the second intermediate in the aqueous cleavage of the Si-Sn bond of SiH3-SnH3 (a cluster model of SiGeSn) by OH⁻, 3 further explicit waters, etchant at 1 mol/L, associative path; at this point: with the bond broken and a new group on the center / B3LYP-D4/C-PCM / Si-Sn distance (bond to the leaving group): 6.885 Å / Si-O distance (new bond): 1.653 Å / angle between the new bond and the bond to the leaving group: 9 degrees
second transition state in the aqueous oxidation of the Si-Sn bond of Si(OH)3-SnH3 (a cluster model of SiGeSn) by HO2⁻, 3 further explicit waters, etchant at 1 mol/L, multistep oxidation; at this point: Sn-O forms, Si-Sn breaks, O-O breaks and H transfer / B3LYP-D4/C-PCM / Si-Sn distance (bond to the leaving group): 2.836 Å / magnitude of the imaginary frequency: 171 cm-1
the third transition state in the aqueous cleavage of the Si-Sn bond of SiH3-SnH3 (a cluster model of SiGeSn) by HF2⁻, 3 further explicit waters, etchant at 1 mol/L, associative path; at this point: Si-F forms and H transfer / B3LYP-D4/C-PCM / Si-Sn distance (bond to the leaving group): 4.419 Å / magnitude of the imaginary frequency: 144 cm-1 / Si-F distance (forming bond): 2.302 Å / angle between the forming bond and the bond to the leaving group: 90 degrees
first intermediate in Si–Sn bond rupture by aqueous HF$_2$⁻ attack on a SiH$_2$(OH)–SnH$_3$ cluster representing SiGeSn, 3 further explicit waters, etchant at 1 mol/L, direct path with no adduct; at this point: with the bond broken and a new group on the center / B3LYP-D4/C-PCM / Si-Sn distance (bond to the leaving group): 4.472 Å / Si-F distance (new bond): 1.635 Å / angle between the new bond and the bond to the leaving group: 169 degrees
first transition state in the aqueous oxidation of the Si-Sn bond of Si(OH)3-SnH3 (a cluster model of SiGeSn) by H2O2, 3 further explicit waters, etchant at 1 mol/L, multistep oxidation; at this point: Si-O forms / B3LYP-D4/C-PCM (remark: the vibrations don't confirm a saddle) / Si-Sn distance (bond to the leaving group): 2.582 Å / magnitude of the imaginary frequency: 24 cm-1 / Si-O distance (forming bond): 2.166 Å / angle between the forming bond and the bond to the leaving group: 82 degrees
second transition state (TS2) on the pathway in which HF$_2$⁻ attacks SiF$_3$-SnH$_3$ (a cluster representing SiGeSn) in water and breaks its Si–Sn bond, 3 further explicit waters, etchant at 1 mol/L, associative path; at this point: Si-F forms and H transfer / B3LYP-D4/C-PCM / Si-Sn distance (bond to the leaving group): 2.603 Å / magnitude of the imaginary frequency: 137 cm-1 / Si-F distance (forming bond): 2.395 Å / angle between the forming bond and the bond to the leaving group: 78 degrees
first intermediate in the aqueous cleavage of the Si-Sn bond of Si(OH)3-SnH3 (a cluster model of SiGeSn) by F⁻, 3 further explicit waters, etchant at 1 mol/L, associative path; at this point: adduct / B3LYP-D4/C-PCM / Si-Sn distance (bond to the leaving group): 2.778 Å / Si-F distance (new bond): 1.712 Å / angle between the new bond and the bond to the leaving group: 174 degrees
the fourth transition state in the aqueous cleavage of the Si-Sn bond of SiF3-SnH3 (a cluster model of SiGeSn) by HF2⁻, 3 further explicit waters, etchant at 1 mol/L, associative path; at this point: H transfer / B3LYP-D4/C-PCM / Si-Sn distance (bond to the leaving group): 4.433 Å / magnitude of the imaginary frequency: 1313 cm-1
the second transition state in the aqueous cleavage of the Si-Sn bond of SiF3-SnH3 (a cluster model of SiGeSn) by F⁻, 3 further explicit waters, etchant at 1 mol/L, associative path; at this point: Si-O forms / B3LYP-D4/C-PCM / Si-Sn distance (bond to the leaving group): 2.597 Å / magnitude of the imaginary frequency: 68 cm-1 / Si-O distance (forming bond): 2.783 Å / angle between the forming bond and the bond to the leaving group: 79 degrees
third intermediate in the aqueous cleavage of the Si-Sn bond of SiF3-SnH3 (a cluster model of SiGeSn) by F⁻, 3 further explicit waters, etchant at 1 mol/L, associative path; at this point: with the bond broken and a new group on the center / B3LYP-D4/C-PCM / Si-Sn distance (bond to the leaving group): 6.465 Å / Si-O distance (new bond): 1.706 Å / angle between the new bond and the bond to the leaving group: 12 degrees
TS3 for Si–Sn bond cleavage in SiH$_3$-SnH$_3$ (SiGeSn cluster model) by aqueous OH⁻, 3 further explicit waters, etchant at 1 mol/L, associative path; at this point: H transfer / B3LYP-D4/C-PCM / Si-Sn distance (bond to the leaving group): 4.334 Å / magnitude of the imaginary frequency: 1094 cm-1
first intermediate in the aqueous cleavage of the Si-Sn bond of SiF3-SnH3 (a cluster model of SiGeSn) by water, 3 further explicit waters, in pure water, associative path; at this point: adduct / B3LYP-D4/C-PCM / Si-Sn distance (bond to the leaving group): 2.584 Å / Si-O distance (new bond): 1.914 Å / angle between the new bond and the bond to the leaving group: 92 degrees
sixth intermediate in the aqueous oxidation of the Si-Sn bond of SiF3-SnH3 (a cluster model of SiGeSn) by HO2⁻, 3 further explicit waters, etchant at 1 mol/L, multistep oxidation; at this point: adduct / B3LYP-D4/C-PCM / Si-Sn distance (bond to the leaving group): 2.654 Å
second transition state in the aqueous oxidation of the Si-Sn bond of SiH3-SnH3 (a cluster model of SiGeSn) by HO2⁻, 3 further explicit waters, etchant at 1 mol/L, multistep oxidation; at this point: Sn-O forms, Si-Sn breaks, O-O breaks and H transfer / B3LYP-D4/C-PCM / Si-Sn distance (bond to the leaving group): 2.717 Å / magnitude of the imaginary frequency: 425 cm-1
the third transition state in the aqueous cleavage of the Si-Sn bond of SiH2(OH)-SnH3 (a cluster model of SiGeSn) by HF2⁻, 3 further explicit waters, etchant at 1 mol/L, direct path with no adduct; at this point: H transfer / B3LYP-D4/C-PCM / Si-Sn distance (bond to the leaving group): 5.341 Å / magnitude of the imaginary frequency: 565 cm-1
second transition state in the aqueous oxidation of the Si-Sn bond of Si(OH)3-SnH3 (a cluster model of SiGeSn) by H2O2, 3 further explicit waters, etchant at 1 mol/L, multistep oxidation; at this point: Si-Sn breaks and H transfer / B3LYP-D4/C-PCM / Si-Sn distance (bond to the leaving group): 2.834 Å / magnitude of the imaginary frequency: 457 cm-1